{"formula": "4H-SiC", "sg": "P6_3mc", "case": "phosphorus atom occupying a carbon lattice site paired with a magnesium atom occupying a silicon lattice site, on the quasi-cubic site of C and the quasi-cubic site of Si, net spin 1 μB at charge 0 and 0 μB at charge -1", "xc": "DD-r2SCAN + one-dimensional multiphonon theory with HSE06 coupling", "remark": "from an extrapolated curve; such values missed their lab check badly, and real capture can be far faster", "σ_p(T = 300 K) for direct multiphonon capture of a hole at a defect of charge -1 [cm²]": 3.5e-15}